Computed values

Formula & Symmetry & System & Method & Remark & Result \\
\hline
beta-silicon nitride & P6$_{3}$/m & rhodium dopant on a silicon site ($\mathrm{Rh_{Si}}$), direction-averaged, q = +1, n$_{def}$ = 1e20 cm⁻³, carrier-phonon scattering not included & PBEsol (partly with r2SCAN force constants) + T-matrix and Boltzmann transport & the same calculation in r2SCAN missed its lab check on dopants that give free carriers; the defect's scattering is probably a little low; may not be converged in the phonon mesh; this method makes the pure crystal's conductivity far too high; a defect's relative effect may be much too large & reduction of the lattice thermal conductivity at 300 K 68 % \\
indium zinc oxide (amorphous, 2 In per 1 Zn) & - & In atom (bonded to 5 O at 2.06 to 2.14 Å), undefected host, quenched structure no. 7 & HSE06 on r2SCAN geometries & such values missed their lab check, which had only other elements; a learned potential made the glass & quadrupole coupling C_Q of ¹¹⁵In 156 MHz \\
polar orthorhombic (Pca21) HfO2 with Sc on 6.25% of the cation sites and compensating vacancies on 1.56% of the O sites & - & clamped to the polar phase's (001) plane at -1% biaxial strain, in its own lowest orientation, one quasi-random Hf30Sc2O63 cell & GGA-PBEsol & not checked against measurements & energy relative to the polar Pca21 film 0.0 meV per formula unit \\
(111) surface of germanium with every outermost atom terminated by a single hydrogen atom & - & etch step (*Ge)GeHF2 + H2O(g) → *GeH + GeHF2(OH)(g) (H2O breaking the last Ge-Ge back bond), simulation box with 1.25 nm² in-plane area & rev-vdW-DF2//r2SCAN+rVV10 & not checked against measurements & adsorption energy before reaction (negative if bound) -0.26 eV; reaction energy (from the separated reactants to the separated products) 0.36 eV; reaction energy (from the separated reactants to the adsorbed products, before desorption) 0.18 eV; desorption energy of the gaseous product 0.18 eV \\
(101) surface of α-cristobalite SiO$_{2}$ with a single-silanol density of 4.9 nm⁻² & - & O atom (in C7H9O3Ru; bonded to 2 O) of the adsorbed product of the step O-Ru(EtCp)* + O3 → O-Ru(EtCpO3)* (earlier: Ru(EtCp)(dmpd) binds at O-H and loses dmpd as Hdmpd; dmpd = 2,4-dimethylpentadienyl), coverage 0.61 × 10¹⁴ cm⁻² & r2SCAN ΔSCF on r2SCAN+rVV10 geometries & not checked against measurements; the product may have lower forms; less sure, as electrons probably drifted into a level that the hole pulls down & core-level O 1s binding-energy shift (relative to O bonded to 2 O in gaseous O3) -7.12 eV; final-state (screening) part of the O 1s shift (relative to O bonded to 2 O in gaseous O3) -2.38 eV \\
cassiterite (stannic oxide) & - & iron dopant on a tin site ($\mathrm{Fe_{Sn}}$), total magnetic moment 3 μB for q = +1 and 4 μB for q = 0 & DD-r2SCAN & such values missed their lab check & emission width at 0 K (electron capture at charge +1) 0.57 eV \\
decomposition of adsorbed Al(CH$_{3}$)$_{3}$ to adsorbed Al(CH$_{3}$)$_{2}$ and CH$_{3}$ over the rhodium (211) surface with 7.5 preadsorbed CH$_{3}$ per square nanometer & - & slab area 1.07 × 10⁻¹⁴ cm² per cell & rev-vdW-DF2 & the layer rearranges into a higher form than its reference, and a lower one may exist & Al-C distance in the transition state (breaking bond) 2.77 Å; magnitude of the transition state's imaginary frequency (rigid slab) 59 cm-1; net Bader charge on the adsorbate in the transition state 0.70 e; zero-point correction to the forward barrier 0.05 eV \\
aluminum substituted for ruthenium at the coincidence interface of RuAl(110) and oxygen-terminated alpha-quartz SiO$_{2}$(0001) & - & one antisite in an interface area of 1.26 nm², surface-cell ratio 10:6, relative rotation 0°, mismatch accommodated in SiO$_{2}$ (1.1%, -1%) & r²SCAN & this method missed its lab check; an idealized interface, with no sites tried inside the SiO2; the partner has distorted; the host has moments that may be an artifact; the interface was relaxed in a higher electronic state; the conductor would break within itself first; the fracture surfaces are metastable; the bare oxygen-rich face may have a lower form & Rice-Wang change in the work of separation per antisite atom (negative if embrittling) (antisite atom on the RuAl fracture surface) 0.12 eV; change in the work of separation per area (antisite atom on the RuAl fracture surface) 0.02 J/m² \\